| formula | space group | system | method | remark | result | measured |
|---|---|---|---|---|---|---|
| K2HfBr5I | No. 107 | - | hybrid DFT (HSE06) | - | optical absorption threshold at 10 per micron 4.003 eV; reflectance at 589 nm 10.77 %; refractive index n (λ = 589 nm) 1.977; extinction coefficient k at 589 nm 0.000; refractive index n (λ = 193 nm) 2.159; extinction coefficient k at 193 nm 0.396 | - |
| CuLi8 | No. 139 | - | DFT (PBEsol) | - | density of electronic states g(E) within roughly 0.2 eV on either side of the Fermi level 0.467 states/eV per atom | - |
| LiRuBi2O6 | No. 146 | - | DFT (PBEsol) | not the ground state | ΔEf -1.34 eV per atom | - |
| LaAu4Ga3 | No. 123 | - | DFT (PBEsol) | - | lowest ω_opt(Γ) (< 0 if imaginary) 12.51 cm-1 | - |
| Y2GaAl4Si | No. 38 | ε_biax = +1.5% in the (001) plane | DFT (PBEsol) | doubtful | E_strained − E_unstrained 2.259 meV atom⁻¹ | - |
| ScHfNO2 | No. 24 | - | MACE-MPA-0 (machine-learned potential) | - | volume per atom 12.4 Å³/atom | - |
| orthorhombic tridymite (SiO2) | No. 20 | - | MS-B86bl | - | CBM effective mass 0.56 m0 | SiO2 (amorphous): electron mass = 0.5 m_e (film, tunnelling effective mass, thermally grown thin oxide, Fowler-Nordheim tunnelling) |
| Cu6SnTeS8 | No. 216 | - | DFT (PBEsol) | - | density of electronic states g(E) within roughly 0.4 eV on either side of the Fermi level 0.534 states/eV per atom | - |